First-principles data

- Ru2Al3 (I4/mmm), C at a vacancy of Al near Al on Ru's site: r2SCAN (remark: not checked against measurements) formation energy relative to that of interstitial C next to a vacancy of Ru -0.44 eV